Simulation summary

compound & system & method & remark & result \\
\hline
bare W(110) & In atom (bonded to 4 W of the surface) of reacted InCl3 (split into In (on W) and 3 × Cl (on W)), coverage 0.88 per nm² & RPBE ΔSCF on r2SCAN+rVV10 geometries & not checked against measurements; other products may be lower & XPS chemical shift of In 3d5/2 vs. In bonded to 3 Cl in InCl₃(g) (adsorbate-free surface work function added) -5.14 eV \\
clean Rh(111) surface & In atom (bonded to 3 Cl, and to 3 Rh of the surface) of intact adsorbed InCl3, θ = 1.01 nm⁻² & RPBE ΔSCF on r2SCAN+rVV10 geometries & not checked against measurements; at best metastable, as a reacted form is lower & XPS chemical shift of In 3d5/2 vs. In bonded to 3 Cl in InCl₃(g) (adsorbate-free surface work function added) -4.19 eV \\
bare bixbyite In2O3(111) & surface In atom (bonded to 5 O, and to O of the adsorbate; 1.1 Å below the adsorbate-free surface's top heavy atom) beside intact adsorbed MoO2Cl2, coverage 0.56 per nm² & HSE06 ΔSCF on r2SCAN+rVV10 geometries & its lab check passed, but had no case like this; at best metastable, as a reacted form is lower & In 3d5/2 binding energy shift relative to the substrate peak 0.55 eV \\
hydroxylated wurtzite ZnO(0001) with a bridging OH density of 5.6 × 10¹⁴ cm⁻² & In atom (in C4H10In; bonded to 2 C, and to 2 O of the surface) of the adsorbed product of the step O-H* + InEt3 → O-InEt2* + C2H6, θ = 0.92 nm⁻² & HSE06 ΔSCF on r2SCAN+rVV10 geometries & not checked against measurements; the slab has an unscreened polarization field; the product may have lower forms & core-level In 3d5/2 binding-energy shift (relative to In bonded to 3 C in gaseous InEt3) -2.83 eV \\